amorphous In-Zn oxide (In:Zn = 2:1), In atom (neighbours O at 2.01, 2.04, 2.08, 2.22 and 2.34 Å; nearest metal In at 3.23 Å; 3.64 Å from the defect) at an O vacancy (charge +2; the missing O was bonded to 4 In and 1 Zn; nearest metals Zn at 2.3 Å, In at 2.4 Å, In at 2.4 Å, In at 2.5 Å and In at 2.8 Å)
functional: r²SCAN ΔSCF
remark: not checked against measurements; a learned potential made the glass; includes a lasting rearrangement of the glass; without the cell's charged background, about 0.2 eV higher per unit of positive charge
In 3d chemical shift in binding energy, referenced to the average of all In sites in the defect-free film: -0.13 eV

amorphous In-Ga-Zn oxide (In:Ga:Zn = 3:2:1), In atom (neighbours O at 2.11, 2.19, 2.19, 2.19 and 2.25 Å; H at 1.89 Å; nearest metal Ga at 3.07 Å; 1.89 Å from the defect) at an O vacancy holding one H (charge -1; as H on metal; the missing O was bonded to 2 In and 1 Ga; nearest metals In at 1.9 Å, In at 2.1 Å, Ga at 2.4 Å, Ga at 3.3 Å and Ga at 3.4 Å)
functional: r²SCAN ΔSCF
remark: not checked against measurements; a learned potential made the glass; it may ionize in a larger cell; metals trap two of the electrons, and in HSE06 such forms are almost never as stable as charge +1; without the cell's charged background, about 0.2 eV higher per unit of positive charge
In 3d chemical shift in binding energy, referenced to the average of all In sites in the defect-free film: -0.29 eV